Si vacancy plus 4 H near the interface of SiO2 on Si0.75Ge0.25(110) pseudomorphic to Si, 2.9 angstroms inside the Si0.75Ge0.25 from interface 1; hybrid DFT (HSE06) (remark: one site in one model; shallow levels aren't counted); stable charge state q for EF anywhere in the Si0.75Ge0.25 band gap: 0.00 e